Within DFT (PBEsol), Mn₂NbVO₇ in Cm is found to have a mean V–neighbor distance (4 nearest neighbors) of 1.746 Å and a mean Nb–neighbor distance (4 nearest neighbors) of 1.873 Å.
monoclinic silver orthovanadate was studied in DFT (PBEsol), where its mean V–neighbor distance (4 nearest neighbors) equals 1.734 Å.
Mn2VPO7 in Cm was studied in DFT (PBEsol), where its mean V–neighbor distance (4 nearest neighbors) equals 1.763 Å and its mean P–neighbor distance (4 nearest neighbors) equals 1.549 Å.